First-principles data

Calculations on Cs3OCl (R-3) with HSE06, on r²SCAN's cells yield a HSE06 bandgap pressure coefficient dE_g/dP of 350.0 meV per GPa.
Calculations on AlNaCs2Sb2 (Ibam, #72) with HSE06, on r²SCAN's cells yield a HSE06 bandgap pressure coefficient dE_g/dP of 36.8 meV per GPa.